Simulation summary

crystal, space group, system, theory, remark, result
CsCrS2, R-3m, "Sb substituting for S, 1 in 14", r²SCAN, -, a-axis length 3.772 Å; change in average atomic volume 3.079 %
CdTe, -, "Se substituting for Te, 1 out of 16", r²SCAN, doubtful: it includes the strain energy of another functional's geometry, substitution energy E_sub -0.3 eV
monoclinic NaOH, -, "neutral interstitial F atom, 24 atoms per supercell, pure elements as reference", TPSS, doubtful: it includes the strain energy of another functional's geometry, formation energy E_f -1.3 eV
MgNiCr2O8, C2/m, -, GGA-PBEsol, -, formation enthalpy -1.8 eV per atom